First-principles data

[B2GP-PLYP-D3(BJ)//ωB97X-D3(BJ)] gas-phase dissociative electron attachment e⁻ + V(OMe)3 → V(OMe)2 + OCH3⁻ (remark: not checked against measurements): thermochemical threshold energy at 0 K = 1.89 eV
[LDA] (Zn + W)-doped rutile TiO2 (8-f.u. cell, Ti sites substituted with 1 Zn and 1 W), most stable configuration found, cell and ions fully relaxed, Cm symmetry, ideal rutile axes (a ≤ b) (remark: not checked against measurements; functionals give different space groups; the cell is polar, so this may be a frozen ferroelectric's response; undoped rutile TiO2 comes out much too soft; includes local shifts around the defects): ionic polarization from formal charges = 8.7 μC/cm²
[r2SCAN] HfO2 (monoclinic, (010) orientation) between TiN(001) electrode layers, N atom (bonded to 5 Ti at 2.06 to 2.15 Å and 1 Y at 2.87 Å; bonded to the added Y; in the electrode's outer plane) at Y on Hf's site (2.8 Å into the monoclinic HfO2(010) from the electrode's outer plane) in a stack (remark: one small model of the interface; the stack has a lower, rebuilt form): Bader charge of N (ground state) = -1.75 e
[r2SCAN+rVV10 on rescaled PBEsol geometries] Ru [P63/mmc], solute In on the (0001) surface, unreconstructed, with the B step (close-packed, with a triangular microfacet), on the vicinal (01-19) surface with terraces 10.5 Å wide on average, between A and B steps in turn, one In per 8.1 Å of step (remark: not checked against measurements): binding energy to the step (from its best terrace site to its best step site, positive if it gathers at steps) = 0.21 eV, change in the step energy per length (on moving the In from the terrace to the step) = -26 meV/Å, log10 of the ratio of its best step site's occupancy to its best terrace site's (dilute Boltzmann estimate at 25 °C) = 3.6, log10 of the ratio of its best step site's occupancy to its best terrace site's (dilute Boltzmann estimate at 200 °C) = 2.2, log10 of the ratio of its best step site's occupancy to its best terrace site's (dilute Boltzmann estimate at 400 °C) = 1.6
[PBEsol] PtSi [Pnma, #62], H interstitial (remark: not checked against measurements; the crystal distorts easily, so it may depend on the cell; may depend on the cell's size): formation energy relative to that of H's most stable site (extreme Pt-rich limit, where a native defect costs no energy) = 1.34 eV, formation energy relative to that of H's most stable site (extreme Si-rich limit, where a native defect costs no energy) = 0.98 eV, formation energy relative to that of H's most stable site (chemical potentials midway between their two extremes) = 0.86 eV
[r2SCAN+rVV10] stack of α-In2Se3-type In2S3 (fourfold side down), α-In2Se3-type In2S3 (fourfold side down) and α-In2Se3-type In2S3 (fourfold side up) (bottom to top) in AbBcA BcCaB CbAaC stacking, sites labeled bottom to top, uppercase for anions and lowercase for cations (remark: not checked against measurements): lattice constant (fixed at the lone layer's) = 3.868 Å, magnitude of the electrostatic potential step across a lone α-In2Se3-type In2S3 layer on this lattice = 1.64 V
[r2SCAN-D4//ωB97X-D3(BJ)] dissociative electron attachment to gas-phase HfH2Cl2 yielding HfH2Cl⁻ + Cl (remark: not checked against measurements): thermochemical threshold energy at 0 K = 4.75 eV
[ωB97M-V//ωB97X-D3(BJ)] the gas-phase dissociation Pt(CO)4⁺ → Pt(CO)3⁺ + CO (remark: not checked against measurements; far from the other functionals): dissociation energy at 0 K = 0.73 eV
[rev-vdW-DF2//r2SCAN+rVV10] OH-terminated amorphous Ta2O5 (4.7 OH nm⁻²), reaction Ru(C6H6)(chd) → Ru(C6H6)* + chd (Ru(C6H6)(chd) = (benzene)(1,3-cyclohexadiene)ruthenium), lateral cell area: 1.27 nm² (remark: not checked against measurements; one patch of a glass that a learned potential made; the slab has a lower form): reaction energy (from the separated reactants to the adsorbed products) = 0.81 eV, reaction energy (from the separated reactants to the separated products) = 1.33 eV, desorption energy of the gaseous product = 0.52 eV
[HSE06 on r2SCAN+rVV10 geometries] ML NbOCl2 (structure type: NbOI2), nonpolar phase at the polar phase's lattice constants, under +1% biaxial strain (remark: not checked against measurements): energy relative to the polar form = 147.62 meV per 8-atom cell
[HSE06 ΔSCF on r2SCAN+rVV10 geometries] β-Si3N4(0001) with 6.0 F and 6.0 NH per nm², surface Si atom (bonded to 3 N, and to C of the adsorbate; 1.2 Å below the adsorbate-free surface's top heavy atom) beside reacted AlMe2(OiPr) (split into C4H10AlFO (with F from the slab, on F) and CH3 (on Si)), coverage 0.67 per nm² (remark: its lab check passed, but had no case like this; other products may be lower): core-level Si 2p3/2 binding energy (from the vacuum level of the adsorbate-free surface, calibrated to one measured line) = 106.52 eV, core-level Si 2p3/2 binding-energy shift (relative to the substrate's own line) = -0.34 eV
[HSE06 on r2SCAN geometries] a-In–Ga–Zn–O with cation ratio In:Ga:Zn = 4:1:1, In atom (neighbours O at 2.08, 2.19, 2.20, 2.21 and 2.25 Å; nearest metal Zn at 3.01 Å; 5.06 Å from the defect) at an O vacancy (charge +1; the missing O was bonded to 2 In and 1 Ga; nearest metals In at 1.9 Å, In at 2.0 Å, Ga at 2.8 Å, In at 3.2 Å and In at 4.0 Å) (remark: not checked against measurements; a learned potential made the glass; it may ionize in a larger cell; this method's Ga and In couplings were 30 to 70% too small in two measured radicals; the isotropic part lacks core polarization; this form is never the stable one in HSE06): isotropic ¹¹⁵In hyperfine coupling = 78.5 MHz, principal ¹¹⁵In hyperfine value (smallest in size) = 77.3 MHz, principal ¹¹⁵In hyperfine value (middle in size) = 77.5 MHz, principal ¹¹⁵In hyperfine value (largest in size) = 80.8 MHz
[transition-state theory on HSE06-D3(BJ)//r2SCAN+rVV10] OH-terminated amorphous Al2O3 (7.2 OH nm⁻²), reaction MoCl5 → MoCl4* + Cl* at a full inhibitor layer of hexafluoroacetylacetone (enol) (bound by Hhfac + OH* → C5HO2F6* + H2O; 2.7 per nm²), supercell area 1.11 nm², p_gas = 10 Pa (remark: not checked against measurements; an unconfirmed saddle; one patch of a glass that a learned potential made; the slab has a lower form; with estimated vibrations): Arrhenius activation energy of the reaction from the adsorbed state (400 °C) = 2.09 eV, log10 of the rate constant of the reaction from the adsorbed state in s⁻¹ (400 °C) = -5.3, log10 of the forward rate per site in s⁻¹, ignoring the reverse reaction (400 °C) = -15.4
[r2SCAN] amorphous-phase InGaZnO4, O atom (bonded to 2 In and 1 Ga; 3.48 Å from the defect) at interstitial H (charge +1; as a hydroxyl; nearest metals Ga at 2.4 Å, Ga at 2.5 Å, In at 2.5 Å, In at 2.6 Å and Zn at 3.3 Å) (remark: such values missed their lab check; a learned potential made the glass): quadrupole coupling C_Q of ¹⁷O = 5.24 MHz, field-gradient asymmetry η = 0.43
[PBEsol] superlattice of alternating rutile TiO2 and HfO2 layers in the (101) orientation, monoclinic Pc, 1:1 cation planes per period, zero-stress geometry, ideal rutile frame (remark: not checked against measurements): lattice constant a = 4.709 Å, lattice constant b = 4.733 Å, lattice constant c = 3.087 Å, volume per formula unit = 34.40 Å³, largest deviation of a cell angle from 90° = 0.4 degrees
[PBEsol on r2SCAN geometries] CuAl2 [I4/mcm], slip by 1/2[1-11] on (121), between atomic planes 1.17 Å apart (remark: not checked against measurements): unstable stacking fault energy (relaxed only along the normal) = 1018 mJ/m²
[r2SCAN+rVV10] Y-substituted polar orthorhombic ZrO2 with Y on 6.25% of cation sites and 1.56% of the O sites vacant to compensate it, (001) film, +1% biaxial strain, Zr30Y2O63 SQS cell, single domain, axis 1 = long axis, axis 3 ∥ P (fluorite reference): clamped-ion piezoelectric constant e33 = 0.59 C/m², internal-strain part of the piezoelectric constant e33 = -2.38 C/m², clamped-ion elastic constant C33 = 407 GPa
[optB88-vdW//PBE0-D3(BJ)] gas-phase reaction Al(CH2CHCH2)Cl2 → AlHCl2 + CH2CCH2 (remark: not checked against measurements): reaction enthalpy at 298 K = 150.0 kJ/mol
[r2SCAN+rVV10//rev-vdW-DF2] CH3CH2CH2CH3 on the (0001) surface of cobalt (remark: the same calculation in rev-vdW-DF2 missed its lab check on binding energies): harmonic free energy of adsorption at 10 Pa (200 °C) = 0.56 eV, harmonic free energy of adsorption at 10 Pa (300 °C) = 0.79 eV, harmonic free energy of adsorption at 10 Pa (400 °C) = 1.01 eV
[HSE06] monoclinic HfO2 [P2_1/c, #14], vacancy-mediated Nb diffusion on the Hf sublattice, path: the lowest for long-range travel along one line, charge -3 (remark: not checked against measurements): migration barrier = 3.30 eV
[HSE06] La-doped m-HfO2 (space group P21/c), 6.25 cat.% La, with 1.56% compensating and 3.12% uncompensated vacancies on the O sites, stress-free, Hf30La2O61 SQS supercell, one configuration (remark: not checked against measurements): shortest edge of the pseudocubic cell = 5.135 Å, middle edge of the pseudocubic cell = 5.205 Å, longest edge of the pseudocubic cell = 5.304 Å
[HSE06] YAl3N4 [Cm], As on N's site, an ordered alloy, on the 2a site with 4 Al neighbours at a mean 2.02 Å: distance from the As atom to its nearest neighbour, N (charge +4) = 2.00 Å, displacement of the As atom from the lattice site (charge +4) = 1.26 Å, distance from the As atom to its nearest neighbour, N (charge +3) = 1.81 Å, displacement of the As atom from the lattice site (charge +3) = 0.24 Å, distance from the As atom to its nearest neighbour, N (charge +2) = 1.89 Å, displacement of the As atom from the lattice site (charge +2) = 0.15 Å
[r2SCAN] wurtzite GaN co-doped with Ca (12.5% of cation sites) and Ti (12.5% of cation sites), zero stress, single Ga36Ca6Ti6N48 SQS, homogeneous polarization switching via the nonpolar h-BN-like phase (remark: the same calculation in r2SCAN+rVV10 missed its lab check; real films switch at far lower fields): intrinsic coercive field from the path's steepest slope (forward) = 30.2 MV/cm, intrinsic coercive field from the path's steepest slope (backward) = 29.8 MV/cm
[r2SCAN] P6_3mc ZnO with a substitutional In_Zn concentration of 5.9×10²⁰ cm⁻³ (1.39% of Zn sites), neutral dopants on a regular lattice, r2SCAN cell of the dopant-free crystal (remark: not checked against measurements): change from spin-orbit coupling in the Fermi level's depth in the band (undoped host with as many electrons in rigid bands) = 0.000 eV